Simulation summary

We ran r²SCAN+rVV10 on a single Rh adatom at an A step (with a square microfacet), with W in every second site of its edge, of Rh(111) (remark: this method missed its lab check on barriers; the slab's magnetism may be an artefact; the added element's arrangement is assumed) and found that its diffusion barrier for hops on the terrace above the step is 0.241 eV, its energy barrier for hops parallel to the step, at its lower edge is 1.160 eV, its descent saddle-point energy for the hop mechanism, relative to the upper-edge adsorption site is 0.408 eV, its Ehrlich–Schwoebel barrier for hopping (step-descent saddle energy minus terrace saddle energy) is -0.614 eV, its activation energy for step descent via the exchange mechanism, starting at the upper edge is 0.321 eV and its excess energy of the exchange-descent transition state over the terrace-diffusion transition state is -0.701 eV.